a-Al2O3, reaction Al-O + NH3 → Al-NH2 + H-O of one molecule with one Al-O bond, at one 1.77 Å bond picked as typical, with the attacked Al bonded to 4 O, and the leaving O to 3 Al at angles of 115° and 118° to the bond | r²SCAN on r²SCAN+rVV10 geometries (remark: barely checked against measurements; a learned potential made the glass; other bonds change too; probably about 0.2 eV too low, to judge by coupled cluster on molecules; the search is unsure in glasses with a metal; includes the molecule's move from another atom, where it may react more easily; the attacked bond doesn't fully break; a higher saddle may lie on the way) | activation barrier (from the molecule's lowest state beside the bond): 1.38 eV
Si(111) with a single hydrogen atom chemisorbed on each first-layer silicon atom, etch step (*Si)SiH(OH)2 + HF(g) → *SiH + SiHF(OH)2(g) (HF breaking the last Si-Si back bond), 1.15 nm² cell | HSE06-D3(BJ)//r²SCAN+rVV10 with a CCSD(T) cluster correction (remark: r2SCAN+rVV10 missed its lab check on barriers) | activation barrier (from the adsorbed state): 1.82 eV | transition-state energy (relative to the separated reactants): 1.43 eV | reverse barrier (from the adsorbed products): 3.03 eV
hydroxylated anatase TiO2(001) surface with a terminal OH density of 4.7 nm⁻², reaction OH* + EtSH → SEt* + H2O (surface group's replacement), 1.28 nm² cell | rev-vdW-DF2//r²SCAN+rVV10 (remark: not checked against measurements; the barrier may be largely the molecule's release from another site) | activation barrier (from the adsorbed state): 0.80 eV | transition-state energy (relative to the separated reactants): 0.24 eV | reverse barrier (from the adsorbed products): 0.18 eV | overall barrier (largest rise from any state to a later one, desorption included): 0.90 eV
Si(001)-(2×1) with H on the surrounding sites and one Ge atom in the nearest non-bonded equivalent top-layer site, reaction Cl* + H* → HCl(g) (recombinative desorption) at the two atoms of one dimer (Si-Cl and Si-H), 2.36 nm² cell | RPBE//r²SCAN+rVV10 (remark: r2SCAN+rVV10 missed its lab check on barriers; a lower path may exist; no saddle was found) | activation barrier: 2.50 eV
amorphous SiO2 with 4.1 OH per nm², carrying the product of O-H* + Mo(NtBu)2(NMe2)2 → O-Mo(NtBu)2(NMe2)* + HNMe2, reaction Mo(NtBu)2(NMe2)* + H2 → MoH(NtBu)(NHtBu)(NMe2)*, 1.45 nm² cell | rev-vdW-DF2//r²SCAN+rVV10 (remark: not checked against measurements; one patch of a glass that a learned potential made; the slab has a lower form) | activation barrier (from the adsorbed state): 1.43 eV | transition-state energy (relative to the separated reactants): 1.36 eV | reaction energy (from the separated reactants to the adsorbed products, with the surface annealed): 0.33 eV
Ru(0001) with 4.0 F per nm² on its terrace, etch step *RuOF2 + *F → RuOF3(g) (the Ru is an adatom, and takes F from the terrace), 1.01 nm² cell | rev-vdW-DF2//r²SCAN+rVV10 (remark: not checked against measurements; other bonds change too) | activation barrier: 0.44 eV | reverse barrier (from the adsorbed products): 0.37 eV
clean TiN(100) surface, reaction Ru(chd)(CO)3 → RuC9H8O3* (in which its C bonds to the surface's N; Ru(chd)(CO)3 = tricarbonyl(1,3-cyclohexadiene)ruthenium), 1.16 nm² cell | RPBE//r²SCAN+rVV10 (remark: r2SCAN+rVV10 missed its lab check on barriers; a structure isn't fully relaxed) | activation barrier (from the adsorbed state): 1.00 eV | transition-state energy (relative to the separated reactants): 1.68 eV
clean Mo(110), reaction Mo(C6H6)2 → C12H11Mo* + H* (by C-H scission) at a full inhibitor layer of aniline (bound by aniline → C6H6N* + ½ H2; 2.6 per nm²), 1.54 nm² cell | rev-vdW-DF2//r²SCAN+rVV10 (remark: not checked against measurements; an unconfirmed saddle; the inhibitors move aside, over an unknown barrier) | activation barrier (from the adsorbed state): 2.04 eV
β-Si3N4(0001) with surface group densities of 6.0 nm⁻² (OH) and 6.0 nm⁻² (NH), reaction O-H* + Ru(PhEt)(Et-chd) → O-Ru(Et-chd)(PhEt·H)* (Ru(PhEt)(Et-chd) = (1-ethyl-1,4-cyclohexadiene)(ethylbenzene)ruthenium), 1.50 nm² cell | ωB97M-V//r²SCAN+rVV10 (remark: r2SCAN+rVV10 missed its lab check on barriers; a lower path may exist; the slab has a lower form) | activation barrier (from the adsorbed state): 1.66 eV | transition-state energy (relative to the separated reactants): 0.64 eV
otherwise H-saturated 4H-SiC(0001), reaction C2H5* → H* + C2H4(g) (β-hydride elimination; the group's β H atom goes to the Si atom that bore the alkyl) at two neighbouring top atoms (Si-C2H5 and Si-H), 0.98 nm² cell | rev-vdW-DF2//r²SCAN+rVV10 (remark: not checked against measurements) | activation barrier: 3.57 eV | reverse barrier (from the adsorbed products): 2.40 eV
clean W(110), reaction Mo(C6H6)2 → C12H11Mo* + H* (by C-H scission) at a full inhibitor layer of aniline (bound by aniline → C6H6N* + ½ H2; 2.0 per nm²), 1.48 nm² cell | optB88-vdW//r²SCAN+rVV10 (remark: not checked against measurements; a spectator ligand has slipped on or left its metal; an unconfirmed saddle; other bonds change too) | activation barrier (from the adsorbed state): 1.60 eV
otherwise Cl-saturated Ge(001)(2×1), reaction Si2H6(g) → SiH3* + SiH3* (dissociative adsorption) at the two atoms of one dimer (bare Ge and bare Ge), 2.56 nm² cell | HSE06-D3(BJ)//r²SCAN+rVV10 with a ωB97M-V cluster correction (remark: r2SCAN+rVV10 missed its lab check on barriers; the saddle may be that of another motion) | activation barrier (from the adsorbed state): 0.53 eV | transition-state energy (relative to the separated reactants): -0.50 eV | reverse barrier: 1.86 eV | overall barrier (largest rise from any state to a later one): 0.53 eV
a-Si2N2O, reaction Si-O + NH3 → Si-NH2 + H-O of one molecule with one Si-O bond, at the bond with the lowest transition state found | r²SCAN+rVV10 (remark: barely checked against measurements; a learned potential made the glass; probably about 0.2 eV too low, to judge by coupled cluster on molecules; the attacked bond doesn't fully break) | activation barrier (from the molecule's lowest state beside the bond): 1.28 eV
amorphous HfO2 with 6.7 OH per 100 Å² of surface, reaction C4H12NOSi* + H* → C4H13NOSi at a full inhibitor layer of bis(dimethylamino)dimethylsilane (bound by SiMe2(NMe2)2 + H* → SiC4H12N* + C2H7N; 1.7 per nm²), 1.19 nm² cell | rev-vdW-DF2//r²SCAN+rVV10 (remark: r2SCAN+rVV10 missed its lab check on layers' densities and losses; one patch of a glass that a learned potential made) | activation barrier: 1.06 eV | reaction energy (to the adsorbed products): 1.02 eV | reaction energy (to the separated products): 2.44 eV | desorption energy of the gaseous product: 1.41 eV